Simulation summary

[DSH] ScSi2TaO8 [I-4]: theoretical largest Eg near the Fermi energy = 6.406 eV, theoretical energy gap between occupied and unoccupied states = 6.406 eV
[rVV10] Ga2In6TeSe7 [Cm], 2D form, number of layers: 1 (remark: doubtful): conduction band minimum below the vacuum level = 4.61 eV
[TASK] HgPo [P3121], (10-10) surface, 13.3 Å film: conduction band minimum below the vacuum level = 3.86 eV
[r2SCAN+rVV10] anti-ReO3 Cu3N, Cr_Cu, 1/24 substitution (remark: doubtful: the moment doesn't fit the electron count, so bands are partly filled on this k-mesh): net spin magnetic moment per cell = 4.758 Bohr magnetons, largest local spin magnetic moment μ_spin = 3.207 Bohr magnetons